{"compound": "Sn2HgSeTe2", "space_group": "C2", "method": "OFR2", "theoretical bandgap energy [eV]": 0.00}